First-principles data

## Na5Co3F14 (space group P21/c)
r²SCAN+U shifted to the HSE06 gap results
n(0): 1.50
clamped-ion dielectric permittivity ε(∞): 2.24
refractive index at a wavelength of 589 nm: 1.52
birefringence in the long-wavelength limit: 0.053
589 nm birefringence: 0.061
constringence: 29

## MgGdKTe3 (space group Cmcm, no. 63)
r²SCAN+rVV10 results
formation enthalpy: -1.41 eV atom⁻¹

## ordered Hf0.5Ti0.5As (space group P-6m2, no. 187)
DFT-r2SCAN results
As 4p-band center vs. EF (occupied states): -3.97 eV

## Ga2Sr3Ge4 (space group C2/m, no. 12)
DFT-r2SCAN results
atomic volume: 25.1 Å³/atom